Computed values

According to DFT-r2SCAN, BaMg2N2 (P-3m1, #164) has an average volume per atom of 15.7 Å^3/atom.
At the DFT-r2SCAN level, MoFe2Pt5 (Pbam) shows an average volume per atom of 14.7 Å^3/atom.